| Crystal | Symmetry | System | Functional | Maximum atom-resolved spin moment [Bohr magnetons] | Strain energy E$_s$ [meV per atom] | Tangential stress [GPa] |
|---|---|---|---|---|---|---|
| MnTiCl$_6$ | #148 | +2.25% shear deformation between [11$\bar{2}$0] and [0001] | r²SCAN | 4.475 | 0.944 | 0.594 |